When Mo3TiTe8 [C2/m] is calculated with r2SCAN+rVV10 (remark: doubtful: it includes the strain energy of another functional's geometry), the formation energy from the elements is -0.35 eV/atom.
When Zr4VCrN6 [C2/m] is calculated with r²SCAN, the formation energy from the elements is -1.50 eV/atom.
We ran PET-OMat-S (machine-learned potential) on ZrMnCoSn [F-43m] and found that its formation energy from the elements is -0.22 eV/atom.
We ran PET-OMAD-S (machine-learned potential) on InGaAl4Sb4P2 [Cm] and found that its formation energy from the elements is -0.17 eV/atom.
When OsCl2F6 [R-3] is calculated with DFT-LDA (remark: doubtful: it includes the strain energy of another functional's geometry), the formation energy from the elements is -1.54 eV/atom.
When TaC [P63/mmc] (started as wurtzite) is calculated with PET-MAD-S 1.6 (machine-learned potential), the formation energy from the elements is -0.62 eV/atom. When TaC (phase not stated) is measured, the formation enthalpy is -144.1 kJ/mol (single crystal, 298.15 K, extrapolated to x = 1 from TaC_x data, oxygen bomb calorimetry).
When K2MgZrSe3S [P1] is calculated with SCAN+rVV10 (remark: doubtful: it includes the strain energy of another functional's geometry), the formation energy from the elements is -1.58 eV/atom.
When Sr2AuCuP2 [P-6m2] is calculated with PET-OMat-S (machine-learned potential), the formation energy from the elements is -0.86 eV/atom.
When HgCu8 [I4/mmm] is calculated with GGA-PBEsol, the formation energy from the elements is 0.05 eV/atom.
We ran PET-MAD-S 1.6 (machine-learned potential) on TaRuCu3Pt [Cm] (Cm site ordering, fraction of unlike pairs = 33%) and found that its formation energy from the elements is -0.07 eV/atom.
We ran SevenNet-0 (machine-learned potential) on Y6Ga2CN [P4/mmm] and found that its formation energy from the elements is -0.78 eV/atom.
When Tl2NbO3F [I4mm] is calculated with DFT-LDA (remark: doubtful: it relaxed to a cell whose proportions differ from the given one's by over 8%), the formation energy from the elements is -2.32 eV/atom.